Calculated properties

## Mo₃OS₃ (space group R-3, #148)
r2SCAN results
D_calc: 5.08 g/cm³
energy relative to competing phases: 177 meV/atom
cohesive energy per atom: 4.99 eV atom⁻¹

## intermetallic Rb₂Ba₃Ag₁₈ (space group R-3m, #166)
r2SCAN+rVV10 results
D_calc: 7.48 g/cm³
energy relative to competing phases: 39 meV/atom
cohesive energy per atom: 2.92 eV atom⁻¹
density of states at the Fermi level: 0.39 per eV per atom